DFT results

1. CoCs3H6 (No. 225), V_H[0] defect, 30-atom supercell, elemental reference states: MACE-MPA-0 (machine-learned potential) ΔEf 0.89 eV
2. In3Te2, (11-20) surface slab, ~9 Å thick: r2SCAN meta-GGA calculated bandgap energy 0.00 eV
3. SnGa2La5 (No. 140), V_La[0] defect (6-fold site), cell size N_atoms = 32: r2SCAN meta-GGA DOS near EF (about ±0.4 eV) 0.902 states/eV per atom
4. K₅AuO₂Te (P4/mmm, no. 123), neutral Te on the Au site, 36-atom simulation cell, with respect to the elemental phases: r2SCAN+D3(BJ) ΔEf -0.09 eV
5. ScAgAs2 (P4/nmm): PET-OMat-S (machine-learned potential) E_form -0.61 eV atom⁻¹
6. ordered BaAl2Si1.5Ge0.5 (No. 21), As_Si defect (5-fold site), sublattice concentration 1/9: DFT (PBEsol) energy of substitution -0.19 eV
7. SrPb3Ge2Se8 (C2): DFT (PBEsol) E_form -0.63 eV atom⁻¹
8. Cd2GeAs4 (No. 62), Na_Cd defect, sublattice concentration 1/8: DFT (PBEsol) energy of substitution -0.07 eV